Calculated properties

r²SCAN+D3(BJ) gives Cu2Ge3O8 [C2/m, monoclinic] (remark: not the ground state; doubtful) a hole effective mass m_h* harmonically averaged over directions of 1.920 m0.
HSE06+D3(BJ) gives a two-dimensional crystal of W2Ta2O11 [R-3m, rhombohedral] (2 monolayers) a calculated band gap of 4.35 eV.
GGA-PBEsol gives the (11-20) ordered AlP0.5As0.5 surface [R-3m, rhombohedral] (t_film = 3.6 Å) (remark: doubtful: the gap is so narrow that the bands may be crossed or inverted) a calculated band gap of 0.13 eV.
GGA-PBEsol gives a Bi atom occupying a Sb lattice site (Bi_Sb) in AuSb [Pnma, orthorhombic] (1-in-16 replacement) a substitution energy of 0.04 eV.
HSE predicts that neutral Li at an interstitial site (Li_i) in CsICl6 [R-3m, rhombohedral] (simulation box of 32 atoms) (remark: doubtful: a hybrid seldom loses a moment, so this one has probably kept a false state from its start) has a calculated maximum gap around the Fermi energy of 1.880 eV, a calculated E_gap (HOMO-LUMO) of 0.000 eV, a total spin moment m_s of the cell of 0.000 Bohr magnetons and a maximum local spin moment of 0.164 Bohr magnetons.
DFT-LDA gives the (110) Al2CuAg3 surface [P4mm, tetragonal] (t_film = 10.7 Å) an electronic density of states near the Fermi level (within about 0.2 eV) of 0.317 states/eV per atom.
HSE gives the (010) surface of La3Co2Ni4 [C2/m] (7.9 Å film) a calculated band gap of 0.00 eV.
MACE-MPA-0 (machine-learned potential) predicts that a Cd atom occupying a Pb lattice site (Cd_Pb) (3-fold site) in tetragonal red lead (1-in-12 replacement) has a substitution energy of 0.93 eV.